## Si(110):H with a single H on every topmost Si atom, O atom (in ClMoO2; bonded to Mo; one of 2 alike) of the adsorbed product of the step Si-H* + MoO2Cl2 → Si-MoO2Cl* + HCl, coverage 0.80 per nm²
r2SCAN+rVV10 results
remark: the product may have lower forms
bond length O-Mo: 1.68 Å
height above the adsorbate-free surface's top heavy atom: 2.9 Å

## fluorinated monoclinic HfO2(-111), with 18.3 F per nm², O atom (bonded to Mo) of intact adsorbed MoO2Cl2, coverage 0.76 per nm²
r2SCAN+rVV10 results
remark: the surface is metastable, as it has a lower form; a bond of the surface opens
bond length O-Mo: 1.66 Å
height above the adsorbate-free surface's top heavy atom: 1.2 Å